1. Ba₂Zn₂SiSn (No. 187): hybrid DFT (HSE06) electronic density of states near the Fermi level (within about 0.2 eV) 0.226 states/eV per atom
2. BaVNiP₂ (No. 119), +1.6% biaxial strain in the (110) plane: hybrid DFT (HSE06) electronic density of states near the Fermi level (within about 0.2 eV) 0.174 states/eV per atom, degree of spin polarisation around E_F 50.78 %, largest atomic spin magnetic moment 1.641 μB
3. MnNi₅ (No. 187): DFT (r2SCAN) electronic density of states near the Fermi level (within about 0.2 eV) 1.205 states/eV per atom, degree of spin polarisation around E_F -75.16 %, largest atomic spin magnetic moment 3.561 μB
4. MoRh (No. 123): DFT (r2SCAN) electronic density of states near the Fermi level (within about 0.2 eV) 0.490 states/eV per atom, mean carrier speed at the Fermi energy 7.584 10⁵ m/s, G_VRH 154.0 GPa, VRH Young's modulus 392.6 GPa, relative energy vs. the Pmma polymorph 6.68 meV per atom, Poisson's ratio (Hill) 0.275